First-principles data

Q: What does harmonic transition-state theory on RPBE//rev-vdW-DF2 give for the reaction Rh(cyclo[CCHCHCHCH])(cod)* → Rh(cod)* + cyclo[CCHCHCHCH]* on Rh(211) (cod: 1,5-cyclooctadiene) (remark: an adsorbate's ring lies on the surface, and has nearly left its metal; no saddle, and the path may rise further)?
A: The log₁₀ of the forward rate constant kf (s⁻¹) at 200 °C is 7.8, the log₁₀ of the forward rate constant kf (s⁻¹) at 300 °C is 8.7 and the log₁₀ of the forward rate constant kf (s⁻¹) at 400 °C is 9.4.

Q: What does harmonic transition-state theory on RPBE//rev-vdW-DF2 give for the reaction HCOOH* → HCOO* + H* on Ir(211) precovered with 1.6 (MeCp) per nm² (1.82 nm² cell)?
A: The log₁₀ of the forward rate constant kf (s⁻¹) at 200 °C is 12.7, the log₁₀ of the forward rate constant kf (s⁻¹) at 300 °C is 12.8, the log₁₀ of the forward rate constant kf (s⁻¹) at 400 °C is 12.8 and the log10 of the reverse rate constant in s⁻¹ at 300 °C, per site at unit coverages is 2.1.

Task: estimate the harmonic transition-state theory on rev-vdW-DF2 result for the reaction HCOOH* → CHOH* + O* on Mo(321) precovered with 3.0 (CH3)3CN per nm² (1.67 nm² cell) (remark: this method missed its lab check on clean surfaces' barriers; the layer rearranges into a lower form than its reference; the layer has a lower arrangement that the search missed; counts from the reactant's rearranged layer; the search may have missed a lower arrangement of the layer).
Answer: log₁₀ of the forward rate constant kf (s⁻¹) at 200 °C 10.3, log₁₀ of the forward rate constant kf (s⁻¹) at 300 °C 10.8, log₁₀ of the forward rate constant kf (s⁻¹) at 400 °C 11.2 and log10 of the reverse rate constant in s⁻¹ at 300 °C, per site at unit coverages -1.2

Q: What does harmonic transition-state theory on rev-vdW-DF2 give for Si2H6* dissociation to 2 SiH3* on the Si termination of TaSi2(10-12), precovered with 11.8 Si per nm² (1.53 nm² cell) (remark: this method missed its lab check on clean surfaces' barriers)?
A: The log₁₀ of the forward rate constant kf (s⁻¹) at 200 °C is 1.8, the log₁₀ of the forward rate constant kf (s⁻¹) at 300 °C is 3.5, the log₁₀ of the forward rate constant kf (s⁻¹) at 400 °C is 4.8, the log10 of the reverse rate constant in s⁻¹ at 300 °C, per site at unit coverages is -7.9 and the log10 of the fraction of gas-phase collisions with the surface that lead to reaction at 300 °C is -7.9.

Q: What does harmonic transition-state theory on rev-vdW-DF2 give for the reaction Si2H6* → 2 SiH3* on Ru(0001) precovered with 1.9 acac per nm² (1.59 nm² cell, acac: acetylacetonate) (remark: this method missed its lab check on clean surfaces' barriers; an adsorbate has partly split; it may split as it lands; the barrier may be too high, as the path starts above the reactants' lowest state; an earlier saddle may be higher)?
A: The log₁₀ of the forward rate constant kf (s⁻¹) at 200 °C is 2.8, the log₁₀ of the forward rate constant kf (s⁻¹) at 300 °C is 4.5 and the log₁₀ of the forward rate constant kf (s⁻¹) at 400 °C is 5.8.

Task: estimate the harmonic transition-state theory on r2SCAN+rVV10//rev-vdW-DF2 result for the surface reaction PCH3* → CH3* + P* over θ-CuAl2(101) (Al/Cu termination) (remark: the same calculation in rev-vdW-DF2 missed its lab check on barriers).
Answer: log₁₀ of the forward rate constant kf (s⁻¹) at 200 °C -0.4, log₁₀ of the forward rate constant kf (s⁻¹) at 300 °C 1.9, log₁₀ of the forward rate constant kf (s⁻¹) at 400 °C 3.5 and log10 of the reverse rate constant in s⁻¹ at 300 °C, per site at unit coverages -0.3

Task: estimate the harmonic transition-state theory on rev-vdW-DF2 result for decomposition of adsorbed SiCl2CH2CHCH2 to adsorbed CH2CHCH2 and adsorbed SiCl2 on Co/Si-terminated CoSi2(110) (remark: this method missed its lab check on barriers).
Answer: log₁₀ of the forward rate constant kf (s⁻¹) at 200 °C 0.9, log₁₀ of the forward rate constant kf (s⁻¹) at 300 °C 3.0, log₁₀ of the forward rate constant kf (s⁻¹) at 400 °C 4.5 and log10 of the reverse rate constant in s⁻¹ at 300 °C, per site at unit coverages 7.5

Q: What does harmonic transition-state theory on optB88-vdW//rev-vdW-DF2 give for RuCl2(CO)3* + AlCl3* -> RuCl(CO)3* + AlCl4* on Al/Ru-terminated RuAl (110) (remark: the same calculation in rev-vdW-DF2 missed its lab check on barriers; a much lower path may exist)?
A: The common logarithm of the rate constant of the forward reaction in s⁻¹ per site, at 200 °C and unit coverages is -2.7, the common logarithm of the rate constant of the forward reaction in s⁻¹ per site, at 300 °C and unit coverages is 0.0, the common logarithm of the rate constant of the forward reaction in s⁻¹ per site, at 400 °C and unit coverages is 1.9 and the log10 of the reverse rate constant in s⁻¹ at 300 °C, per site at unit coverages is -1.3.

Task: estimate the harmonic transition-state theory on r2SCAN+rVV10//rev-vdW-DF2 result for the reaction AlH2(CH3)* → AlH2* + CH3* on Al-terminated NiAl(100) (remark: the same calculation in rev-vdW-DF2 missed its lab check on barriers; no saddle was found on the path).
Answer: log₁₀ of the forward rate constant kf (s⁻¹) at 200 °C 5.8, log₁₀ of the forward rate constant kf (s⁻¹) at 300 °C 7.0, log₁₀ of the forward rate constant kf (s⁻¹) at 400 °C 7.9, log10 of the reverse rate constant in s⁻¹ at 300 °C, per site at unit coverages 6.5 and log10 of the fraction of gas-phase collisions with the surface that lead to reaction at 300 °C 0.0

Task: estimate the harmonic transition-state theory on r2SCAN+rVV10//rev-vdW-DF2 result for the reaction SiH3Cl* → SiH2Cl* + H* on Ni/Si-terminated NiSi(111) precovered with 1.9 dmap per nm² (1.54 nm² cell, dmap: 1-dimethylamino-2-propoxide) (remark: the same calculation in rev-vdW-DF2 missed its lab check on clean surfaces' barriers; the layer has a lower arrangement that the search missed).
Answer: log₁₀ of the forward rate constant kf (s⁻¹) at 200 °C 11.1, log₁₀ of the forward rate constant kf (s⁻¹) at 300 °C 11.4, log₁₀ of the forward rate constant kf (s⁻¹) at 400 °C 11.5 and log10 of the reactive uptake coefficient at 300 °C, excluding site blocking by the layer 0.0

Q: What does harmonic transition-state theory on optB88-vdW//rev-vdW-DF2 give for the elementary step SiH4(ads) + F(ads) → SiH3(ads) + HF(ads) on Si-terminated ZrSi2(021) with axes c < a < b (remark: the same calculation in rev-vdW-DF2 missed its lab check on barriers; only an estimate, as no saddle converged)?
A: The common logarithm of the rate constant of the forward reaction in s⁻¹ per site, at 200 °C and unit coverages is 2.3, the common logarithm of the rate constant of the forward reaction in s⁻¹ per site, at 300 °C and unit coverages is 4.1, the common logarithm of the rate constant of the forward reaction in s⁻¹ per site, at 400 °C and unit coverages is 5.3 and the log10 of the reverse rate constant in s⁻¹ at 300 °C, per site at unit coverages is 7.8.

Task: estimate the harmonic transition-state theory on rev-vdW-DF2 result for the reaction Ti(N(CH3)2)2Cl2* + SiI3* → Ti(N(CH3)2)2Cl* + SiClI3* on Si/Ti-terminated C54-TiSi2(131) (axes a < b < c) (remark: this method missed its lab check on barriers; close to its periodic image, so may depend on the cell's size; the barrier may be far too high, as the top wasn't joined to the reactant; no saddle, as the path falls straight to the products; a reactant or product has no intact minimum).
Answer: common logarithm of the rate constant of the forward reaction in s⁻¹ per site, at 200 °C and unit coverages -1.8, common logarithm of the rate constant of the forward reaction in s⁻¹ per site, at 300 °C and unit coverages 0.9 and common logarithm of the rate constant of the forward reaction in s⁻¹ per site, at 400 °C and unit coverages 2.7